DFT results

| Crystal | Symmetry | Case | Functional | Mean outward relaxation of the nearest neighbours around the defect [Å] | max. displacement of host atoms [Å] |
|---|---|---|---|---|---|
| ordered PbGe2.5Si2.5 | P3m1, trigonal | neutral vacant germanium site (Va_Ge) (site 3 of 5), 36-atom host supercell | PBEsol | -0.480 | 1.122 |
| CdHgPI | Pmm2, orthorhombic | neutral vacant iodine site (Va_I), 32-atom host supercell | PBEsol | 0.223 | 0.298 |
| InSbSeTe2 | R3m, rhombohedral | neutral vacant tellurium site (Va_Te) (next to 3 In), 35-atom host supercell | PBE+D3(BJ) | 0.282 | 0.286 |
| Ga2AlN3 | Imm2, orthorhombic | neutral vacant aluminum site (Va_Al), 30-atom host supercell | PBEsol | 0.213 | 0.239 |
| ZrMoTe4 | P21/m, monoclinic | neutral vacant zirconium site (Va_Zr), 24-atom host supercell | r2SCAN+rVV10 | -0.072 | 0.558 |
| ZrNbCN | R3m, rhombohedral | neutral zirconium on the niobium site (Zr_Nb), 28-atom host supercell | r2SCAN | 0.024 | 0.038 |
| HfZr4C2N3 | C2/m | neutral Zr vacancy (site 2 of 2), 30-atom cell | PBE | 0.123 | 0.138 |
| AlBN2 | Cm, monoclinic | neutral boron on the aluminum site (B_Al) (4-fold site), 32-atom host supercell | PBE | -0.241 | 0.301 |